| formula | space group | functional | D(E) averaged from about 0.4 eV below to about 0.4 eV above EF [states/eV per atom] |
|---|---|---|---|
| orthorhombic nickel platinum aluminum silicide (Ni2Pt2AlSi7) | No. 42 | OFR2 | 0.201 |